DFT results

HISS gives RhZr2Mg (space group P4mm) (under 1.5 GPa) a volume per atom of 19.3 Å^3/atom.